Simulation summary

At the r²SCAN level, the junction of (110)-oriented bcc tantalum with (0001)-oriented hcp ruthenium (lowest in energy among 3 small supercells, in bottom-up order, commensurate at 9:11 surface cells, at most 0.1% strain, 5° relative rotation of close-packed rows, roughly 50% of atoms randomly interchanged between the two interfacial monolayers) (remark: the mixing is imposed, and needn't be stable) shows a Bader charge per area on the lower Ta (positive = electron loss) of 14.3 e/nm² and an areal Bader charge density of the top Ru of -14.3 e/nm². At the r²SCAN level, the bcc Ta(110) / fcc Ir(111) junction (listed from the bottom up, matched at 5:6 surface cells, strained by up to 0.6%, each crystal's close-packed rows turned from the last one's by 19°) (remark: an idealized interface) shows a Bader charge per area on the lower Ta (positive = electron loss) of 6.7 e/nm² and an areal Bader charge density of the top Ir of -6.7 e/nm².